{"compound": "additional Br atom in a-Ti42Si8N50", "system": "average over simulation cells", "method": "r2SCAN", "remark": "not checked against measurements; the glass itself settled at a site, which makes this unsure; a most stable site has a host atom moved to another place, and a lower one may have been missed; a cell of the glass isn't fully settled; a site's energy may be too low, if the glass itself settled; a learned potential made the glass", "ZPE correction to the solution energy at the lowest-energy site, relative to gaseous Br2 [eV]": 0.02}